DFT results

1. regular Si-Si bond with added 2 F near the interface of SiO2 on Si0.5Ge0.5(001) strained to Si, 1.6 Å into the Si0.5Ge0.5 from interface 1: r2SCAN (remark: one site in one model; shallow levels aren't counted; its depth differs with its charge) lowest-energy charge state over the entire Si0.5Ge0.5 bandgap 0.00 e